FePt3 [C2/m] / DFT (r2SCAN) / EFG Vzz (Fe) 3.74 ×10²¹ V/m² / Fe quadrupolar asymmetry parameter ηQ 0.67
BaP [No. 61] / r²SCAN+rVV10 / EFG Vzz (Ba) 9.05 ×10²¹ V/m² / Ba quadrupolar asymmetry parameter ηQ 0.22 / Ba quadrupolar coupling constant CQ (absolute value) 51.7 MHz / highest Ba NQR frequency 26.0 MHz / EFG Vzz (P) 9.47 ×10²¹ V/m² / P quadrupolar asymmetry parameter ηQ 0.18
Fe8Co2Si [No. 12] / DFT (r2SCAN) / EFG Vzz (Co) -2.03 ×10²¹ V/m² / Co quadrupolar asymmetry parameter ηQ 0.89 / Co quadrupolar coupling constant CQ (absolute value) 20.7 MHz / highest Co NQR frequency 4.05 MHz / EFG Vzz (Si) 1.76 ×10²¹ V/m² / Si quadrupolar asymmetry parameter ηQ 0.49
Ti2V2Mo3 [R-3m] / DFT (r2SCAN) / EFG Vzz (Ti) 0.05 ×10²¹ V/m² / Ti quadrupolar asymmetry parameter ηQ 0.00 / Ti quadrupolar coupling constant CQ (absolute value) 0.288 MHz / highest Ti NQR frequency 0.062 MHz / EFG Vzz (V) 0.09 ×10²¹ V/m² / V quadrupolar asymmetry parameter ηQ 0.00